DFT results

crystal  symmetry  theory  mean atomic volume [Å³/atom]
AlRhSb  F$\bar{4}$3m  GGA-PBEsol  18.7
NiTiScSi$_2$  Pmmn  r²SCAN  14.9
Th$_3$Sc$_2$N$_6$  R$\bar{3}$c  r²SCAN  14.4
ordered Ga$_{0.5}$Al$_{0.5}$Te  R3m  HSE06+D3  28.9
ZnMg$_{23}$Sb$_4$As$_4$N$_8$  P4/mmm  r²SCAN  15.6
Ga$_4$ZnCo$_2$Ge  P2  r2SCAN+rVV10  15.0
CuAlSi2O6  C2/c  r²SCAN  10.0
Co3Ta2Te10  C2/m  r2SCAN+rVV10  25.3
Nb$_5$Ge$_2$Sb  I4/mcm  r²SCAN  17.6
RaSi$_5$PN$_9$  Cm  r²SCAN  11.8
Hf$_3$GeO$_8$  I$\bar{4}$2m  r²SCAN  10.8
Th$_3$Ba$_2$Na$_3$F$_{18}$  Cm  r2SCAN+rVV10  15.2